DFT results

calcite CaCO3 in R-3c; PBEsol+D3 (remark: doubtful); mean electron mass: 2.25 m_e
GeSn5N8 in Pm; DFT (PBEsol) (remark: doubtful: the gap is so narrow that the bands may be inverted); mean electron mass: 0.11 m_e
Ga4Te2SeS in Cm; r²SCAN+D3(BJ); mean electron mass: 0.22 m_e
ScGaBiAlO6 in R3; DFT (PBE); mean electron mass: 0.81 m_e
Cs2AgAuI3Cl3 in Fmm2; DFT (PBEsol); mean electron mass: 0.52 m_e
YTaO4 (yttrium tantalum oxide) in I-4m2; DFT (PBE) (remark: doubtful); mean electron mass: 0.50 m_e
Al3In2GaP3As3 in Cm; DFT (PBEsol); mean electron mass: 0.10 m_e
GaAl2AsSb2 in Imm2; PBE+D3(BJ) (remark: doubtful); mean electron mass: 0.16 m_e
Ga4PAs2Sb in P-42m; DFT (r2SCAN); mean electron mass: 0.06 m_e
TiC2O6 in C222; DFT (PBE); mean electron mass: 1.95 m_e
YSc2F9 (yttrium scandium fluoride) in P-3m1; DFT (PBE) (remark: doubtful); mean electron mass: 2.13 m_e
B6P5N in P31m; GFN1-xTB (tight binding); mean electron mass: 0.91 m_e
WMoO6 in Pm; vdW-DF-C09 (remark: doubtful); mean electron mass: 0.72 m_e
Na3LiTa2Nb2O12 in Cm; DFT (PBE) (remark: doubtful); mean electron mass: 2.60 m_e
GeSiO4 in C2; DFT (r2SCAN); mean electron mass: 0.60 m_e
KTaO3 in R-3; DFT (PBE); mean electron mass: 2.91 m_e; vs lab value: KTaO3 (perovskite, Pm-3m): electron mass 0.8 m_e (density-of-states, Seebeck coefficient)
WMoSSe3 in Cm, sheet, 1 layer; optB88-vdW; mean electron mass: 0.46 m_e
LiTaO3 (lithium tantalum oxide) in C2/m; DFT (PBEsol) (remark: doubtful); mean electron mass: 1.27 m_e
rhombohedral SbI3 in R-3, sheet, 2 layers; PBE+D3(BJ); mean electron mass: 0.35 m_e
RbCaCl3 (rubidium calcium chloride) in Pm-3m; DFT-LDA; mean electron mass: 0.40 m_e
ZrTiSnSiO8 in I-4m2; DFT (PBEsol) (remark: doubtful); mean electron mass: 2.57 m_e
WMoS2Te2 in Cm; rVV10; mean electron mass: 0.55 m_e
B2TaNbO8 in I-4m2; DFT (PBE); mean electron mass: 4.15 m_e
Cu3NbSe2S2 in Cmm2; DFT (PBE) (remark: doubtful); mean electron mass: 1.16 m_e